(112) twin boundary in C54-phase TiSi2, with a the shortest axis and c the longest / RPBE (remark: not checked against measurements) / grain boundary energy: 1.039 J/m²
Σ31 (7-32)[11-2] symmetric tilt grain boundary in fcc Al / DFT (PBEsol) (remark: the same calculation in r2SCAN missed its lab check) / grain boundary energy: 0.477 J/m²
asymmetric 61.9° grain boundary (1 -5 5)/(-7 -1 1) (Σ17) in CsCl-type IrAl / r2SCAN meta-GGA (remark: not checked against measurements) / grain boundary energy: 1.66 J/m²
the asymmetric 80° grain boundary (1 0 1)/(1 -1 0) in MnP-type NiSi / RPBE (remark: not checked against measurements) / grain boundary energy: 0.98 J/m²
the asymmetric 35.4° grain boundary (1 -4 1)/(-11 -4 5) (Σ27) in CsCl-type ScAl / RPBE (remark: not checked against measurements; a lower structure may exist; may depend on the cell's size) / grain boundary energy: 0.6 J/m²
Σ37 (610)[001] symmetric tilt grain boundary in fcc Rh / DFT (PBEsol) (remark: the same calculation in r2SCAN missed its lab check) / grain boundary energy: 1.714 J/m²
TaN (20-23) twin boundary (WC type) / r2SCAN meta-GGA (remark: not checked against measurements; a lower structure may exist) / grain boundary energy: 2.385 J/m² / excess volume per area: 0.52 Å
Σ9 CSL boundary in fcc Ir (asymmetric tilt, (771)/(-5-57) planes, [1-10] axis) / r2SCAN meta-GGA (remark: this method missed its lab check) / grain boundary energy: 1.435 J/m² / excess volume per area: 0.30 Å
Σ37 (610)[001] symmetric tilt grain boundary in diamond-cubic Ge / DFT (PBEsol) (remark: not checked against measurements; may depend on the cell's size) / grain boundary energy: 0.509 J/m²
the Σ7 (0001) twist grain boundary in hcp Ru / r2SCAN meta-GGA (remark: this method missed its lab check) / grain boundary energy: 1.159 J/m² / excess volume per area: 0.14 Å
Σ9 (111)/(-1-15)[1-10] asymmetric tilt grain boundary in bcc W / RPBE (remark: the same calculation in r2SCAN missed its lab check) / grain boundary energy: 2.585 J/m²
Σ33 (441)[1-10] symmetric tilt grain boundary in rock-salt TiN / r2SCAN meta-GGA (remark: not checked against measurements) / grain boundary energy: 2.322 J/m² / excess volume per area: 0.43 Å
the asymmetric 52.2° grain boundary (5 -11 3)/(-5 -9 7) (Σ31) in bcc Mo / r2SCAN meta-GGA (remark: not checked against measurements) / grain boundary energy: 2.04 J/m²
Σ11 (7 7 10)/(1 1 14)[1-10] asymmetric tilt grain boundary in bcc Ta / r2SCAN meta-GGA (remark: this method missed its lab check; a lower structure may exist; may depend on the cell's size) / grain boundary energy: 1.374 J/m² / excess volume per area: 0.20 Å
the Σ3 (441)/(225)[1-10] asymmetric tilt grain boundary in fcc Au / DFT (PBEsol) (remark: the same calculation in r2SCAN missed its lab check; sensitive to the k-points) / grain boundary energy: 0.209 J/m²
(-301) twin plane in monoclinic HfO2 / DFT (PBEsol) (remark: not checked against measurements; a lower structure may exist) / grain boundary energy: 1.666 J/m²
Σ3 (55-7)/(-1-13) [1-10] asymmetric tilt grain boundary in copper, fcc phase / r2SCAN meta-GGA (remark: this method missed its lab check) / grain boundary energy: 0.655 J/m² / excess volume per area: 0.19 Å
Σ17 (530)[001] symmetric tilt boundary of a rock-salt MgO bicrystal / r2SCAN meta-GGA (remark: not checked against measurements; a lower structure may exist) / grain boundary energy: 1.910 J/m² / excess volume per area: 1.47 Å
asymmetric 35.4° grain boundary (1 -4 1)/(-11 -4 5) (Σ27) in fcc Ag / RPBE (remark: not checked against measurements) / grain boundary energy: 0.47 J/m²
(11-21) twin in WC-type MoP / DFT (PBEsol) (remark: not checked against measurements) / grain boundary energy: 1.013 J/m²
asymmetric 27.8° grain boundary (2 -8 7)/(-10 4 1) (Σ13) in CsCl-type RhAl / RPBE (remark: not checked against measurements; a lower structure may exist) / grain boundary energy: 1.52 J/m²
asymmetric 27.8° grain boundary (2 -8 7)/(-10 4 1) (Σ13) in L12 Al3Lu / RPBE (remark: not checked against measurements; a lower structure may exist) / grain boundary energy: 0.82 J/m²
Σ57 (227)[1-10] symmetric tilt grain boundary in CsCl-type RuAl / r2SCAN meta-GGA (remark: not checked against measurements) / grain boundary energy: 1.842 J/m² / excess volume per area: 0.29 Å
[1-210](20-23) symmetric tilt GB (tilt axis, then GB plane) in hcp Hf / r2SCAN meta-GGA (remark: this method missed its lab check) / grain boundary energy: 0.799 J/m² / excess volume per area: 0.09 Å